Simulation summary

| crystal | symmetry | method | result |
|---|---|---|---|
| barium magnesium manganese antimonide (Ba₂Mg₃MnSb₄) | P3m1, #156 | HSE | calculated least direct gap 1.37 eV; calculated band gap with spin-orbit coupling 1.12 eV |
| CsSbO₂ | P-4, #81 | HSE | calculated least direct gap 3.99 eV |